We ran CCSD(T)//ωB97X-D3(BJ) on the electron-induced dipolar dissociation of gaseous RhO(OH)<sub>2</sub> into RhO(OH)⁺ and OH⁻ (remark: not checked against measurements; some of this molecule's thresholds have a large triples correction; spin-contaminated) and found that its thermochemical threshold E<sub>th</sub>(0 K) is 10.70 eV.
We ran DFT (r2SCAN) on a Ga atom (with a share of the trapped electrons; neighbours O at 1.86, 1.86 and 1.93 Å; nearest metal In at 2.65 Å; 1.8 Å from the defect) at an O vacancy (charge 0; the missing O was bonded to 2 In and 1 Ga; nearest metals Ga at 1.8 Å, In at 1.8 Å, In at 2.7 Å, Ga at 2.9 Å and Zn at 3.3 Å) in reduced-density amorphous InGaZnO<sub>4</sub> (ρ = 5.53 g cm⁻³) (remark: a learned potential made the glass) and found that its number of s electrons gained within the atom's sphere on introducing the defect is 0.08.
We ran LC-ωPBE-D3(BJ)/SMD//B3LYP-D4 with no outer waters and a literature proton hydration energy on the aqueous half-reaction [SnF2(H2O)4]²⁺ + 2 e⁻ ⇌ [SnF2(H2O)] + 3 H2O (remark: the same calculation in ωB97M-V/SMD missed its lab check; the method's mean absolute error on like measurements is 0.44 V) and found that its standard reduction potential vs. SHE is 0.68 V.
We ran ωB97M-V//ωB97X-D3(BJ) on gaseous CH3CCl3 (name: 1,1,1-trichloroethane) and found that its cation relaxation energy, E(relaxed) − E(at neutral geometry), for a cation in loosely bound fragments is -0.47 eV.
When a C atom (bonded to 3 C and Mn) of gaseous tricarbonyl(methylcyclopentadienyl)manganese (Mn(MeCp)(CO)3) (isolated molecular species) is calculated with r2SCAN+rVV10, the smallest bonded C–C distance is 1.42 Å, the max. C-C bond distance is 1.49 Å and the d(C–Mn) is 2.16 Å.
When the etch step *In + *PH + HF(g) + HF(g) → *In-F + *PH-H + HF(g) (HF splitting its H-F bond over In and PH, with a second HF as the proton's relay) on InP(100)-(2×2), ending in P dimers with one H each (1.39 nm² cell) is calculated with r2SCAN+rVV10, the d(In–F) of the new bond in the product is 2.16 Å and the d(P–H) of the new bond in the product is 1.42 Å.
We ran PBE0-D3(BJ) on the gas-phase reaction BBr3 + NH3 → BBr2(NH2) + HBr (remark: not checked against measurements) and found that its reaction enthalpy ΔH<sub>r</sub> at T = 298 K is -64.1 kJ/mol and its reaction entropy at a temperature of 298 K and a pressure of 1 bar is -1 J/(mol K).
When Ag_2/ZrN(100) (clean surface) (unreacted with the surface) is calculated with RPBE (remark: the same calculation in r2SCAN+rVV10 missed its lab check; the program warned about an electronic state), the energy of the heaped or upright form less the flat-lying form is 0.52 eV.
We ran ωB97M-V//ωB97X-D3(BJ) on the Br⁻ + SbO⁺ ion-pair channel of gas-phase SbOBr under electron impact (remark: not checked against measurements) and found that its thermochemical threshold E<sub>th</sub>(0 K) is 7.66 eV.
We ran PBE0-D3(BJ) on the gas-phase reaction Rh(OAc)3 → Rh(OAc)2 + OAc (remark: not checked against measurements) and found that its bond dissociation enthalpy (BDE) at 298 K is 281.8 kJ/mol and its reaction entropy at a temperature of 298 K and a pressure of 1 bar is 201 J/(mol K).
When the gas-phase dissociative ionization e⁻ + ZnMe2(PH3) → ZnMe(PH3)⁺ + CH3 + 2 e⁻ is calculated with CCSD(T)//ωB97X-D3(BJ) (remark: not checked against measurements), the thermochemical threshold E<sub>th</sub>(0 K) is 8.48 eV.
When B on Ga's site in wurtzite GaN [P63mc] (charge 0, C3v symmetry, local vibrational mode: the 3rd highest of 4, 2-fold degenerate, in a phonon gap) is calculated with DFT (r2SCAN) (remark: its lab check passed, but had no case like this), the ¹¹B→¹⁰B isotope shift of the harmonic frequency for the defect's B atom is 4.4 cm-1.
We ran DFT (r2SCAN) on a K<sub>C</sub> center in 4H-SiC (at the 2b Wyckoff position with 4 Si nearest neighbours, average distance 1.88 Å) (remark: this charge state isn't settled) and found that its QTAIM charge of the K atom with the defect in the +3 charge state is 0.70 e and its QTAIM charge of the K atom with the defect in the 0 charge state is 0.70 e.
We ran rev-vdW-DF2//r2SCAN+rVV10 on H2 adsorbed on chlorinated monoclinic HfO2(-111), with 2.3 terminal Cl and 6.9 bridging Cl per nm² (coverage 0.76 per nm², intact) (remark: not checked against measurements) and found that its E<sub>slab</sub>+ads − E<sub>slab</sub> − E<sub>ads</sub>,free is -0.07 eV.
When Si-doped t-HfO<sub>2</sub> (P42/nmc, 6.25% Si on cation sites) (-3% biaxial strain relative to the polar phase's (001) plane, lowest-energy orientation for this phase, one Hf<sub>30</sub>Si<sub>2</sub>O<sub>64</sub> SQS cell) is calculated with DFT (r2SCAN) (remark: the same calculation in r2SCAN+rVV10 missed its lab check; the tetragonal cell is distorted, and is tetragonal only on average), the direction-averaged clamped-strain static permittivity is 25.0, the through-thickness static dielectric constant κ at constant strain, for a film with its fourfold axis along the normal is 18.8, the smallest principal static relative permittivity, strain-clamped is 18.1, the intermediate principal clamped static permittivity ε^S is 22.0 and the largest principal static dielectric constant at fixed strain is 34.9.
When the reaction [C5H4N]* + RuCp2 → C5H5* + [C5H4N]Ru(C5H5)* (RuCp2 = bis(cyclopentadienyl)ruthenium) at a full inhibitor layer of pyridine (bound by pyridine → C5H4N* + ½ H2; 4.7 per nm²) on Cu (111), bare (A = 1.48 nm², P = 10 Pa) is calculated with transition-state theory on optB88-vdW//r2SCAN+rVV10 (remark: not checked against measurements; from a constrained structure, not a true saddle; the final products' energy is unknown; with estimated vibrations), the log₁₀ of the net reaction rate per surface site (s⁻¹) at 150 °C, side reactions ignored is -66.1, the log₁₀ of the net reaction rate per surface site (s⁻¹) at 250 °C, side reactions ignored is -53.4 and the log₁₀ of the net reaction rate per surface site (s⁻¹) at 350 °C, side reactions ignored is -44.8.
We ran optB88-vdW on rev-vdW-DF2 geometries on an ordered monolayer of the thiol C6H6S (R-SH → RS* + ½ H2, R = phenyl) on bare Ag(111) (4.63 molecules per nm², 2 per cell) (remark: not checked against measurements; without the metal adatoms that real thiolates bind) and found that its reaction energy per molecule relative to the uncoated surface and gas-phase molecules (negative = favorable) is -1.13 eV.
When tetragonal (P42/nmc) Hf0.5Zr0.5O2 with La on 3.12% of the cation sites, Al on 3.12% of the cation sites and compensating vacancies on 1.56% of the O sites (stress-free, one quasi-random Hf15Zr15LaAlO63 cell) is calculated with hybrid DFT (HSE06) (remark: not checked against measurements; the tetragonal cell is distorted, and is tetragonal only on average; the cell is held, and may deform if free), the mean optical dielectric constant is 4.54.
When the initial uptake of SiCl4 with no inhibitor on bare Si(100), with buckled dimers (p(2×2)) versus dried amorphous SiO2, with strained, exposed Si and 1.4 free OH per nm² (precursor pressure of 10 Pa) is calculated with transition-state theory on HSE06-D3(BJ)//r2SCAN+rVV10 (no better than guessing on published processes) (remark: r2SCAN+rVV10 missed its lab check on sticking probabilities; first steps on ideal surfaces, not a film's selectivity; one patch of a glass that a learned potential made; the limits are for a further step that takes 1 s or no time; the slab has a lower form; this approach missed its lab check on selectivity; uptake on bare Si may be too low), the lower bound on log₁₀ of the uptake rate on bare Si relative to that on dried SiO<sub>2</sub> (T = 400 °C) is 3.1, the lower bound on log₁₀ of the uptake rate on bare Si relative to that on dried SiO<sub>2</sub> (T = 500 °C) is 2.8, the lower bound on log₁₀ of the uptake rate on bare Si relative to that on dried SiO<sub>2</sub> (T = 600 °C) is 2.6, the upper limit of log10 uptake-rate selectivity for bare Si over dried SiO<sub>2</sub> at 400 °C is 4.5, the upper limit of log10 uptake-rate selectivity for bare Si over dried SiO<sub>2</sub> at 500 °C is 4.8 and the upper limit of log10 uptake-rate selectivity for bare Si over dried SiO<sub>2</sub> at 600 °C is 4.3.
We ran HSE06-D3//r2SCAN+rVV10 on AlMe3 adsorbed on α-cristobalite SiO2(101) with 4.9 F per nm² (non-dissociative adsorption, θ = 0.61 nm⁻²) (remark: not checked against measurements; counts from the monomer, though the vapour can be largely dimers) and found that its E<sub>slab</sub>+ads − E<sub>slab</sub> − E<sub>ads</sub>,free is -0.53 eV.
We ran DD-RSH-CAM on an As<sub>i</sub> center in zinc-blende CdS [F-43m, cubic] (remark: a lower state may be missing; the guest may have taken a host atom's site; this method missed its lab check) and found that its (3+/+) CTL above the VBM is 1.13 eV, its (3+/+) CTL below the CBM is 1.55 eV, its (0/-) CTL above the VBM is 2.36 eV and its (0/-) CTL below the CBM is 0.32 eV.
We ran LAK + Boltzmann transport on D513 Ni2Al3(11-20) with one adsorbed Cl atom per cell (cell cross-section parallel to the surface: 135 Å²) (remark: the same calculation in r2SCAN missed its lab check on pure metals) and found that its diffusivity of surface scattering, 1 - p (0 if perfectly specular) is 0.319, its excess resistivity × film thickness per surface, thick-film limit, mean over current directions is 10.07 μΩ cm nm, its Δρ·d per surface, thick-film limit, I ∥ [0001] is 10.60 μΩ cm nm, its Δρ·d per surface, thick-film limit, I ∥ [1-100] is 9.55 μΩ cm nm, its σ<sub>diff</sub> per defect is 33.7 Å² and its rise in ρd above the clean-surface value, normalised to one defect per nm² is 10.65 μΩ cm nm.
When the reaction O-H* + WCl5 → O-WCl4* + HCl on Cu<sub>2</sub>O(100) with 5.6 bridging OH per 100 Å² (model for the native oxide on copper) (A = 1.43 nm², P = 10 Pa) is calculated with transition-state theory on rev-vdW-DF2//r2SCAN+rVV10 (remark: this method missed its lab check on sticking probabilities; a lower, reacted state exists; with estimated vibrations), the log10(k<sub>rev</sub>/s⁻¹) at 250 °C is 7.6 and the log10 of the reaction probability at 250 °C is 0.0.
We ran DFT (r2SCAN) on the B<sub>Si</sub>–C<sub>i</sub> complex in Si (charge +1, C3v symmetry, local vibrational mode: the highest of 2, mainly a stretch of C-B) (remark: the structure may be metastable in r2SCAN) and found that its KE(defect B)/KE(mode) is 0.60, its KE(defect C)/KE(mode) is 0.39 and its angle of the mode eigenvector to a ⟨111⟩ axis at the defect's boron atom is 1 deg.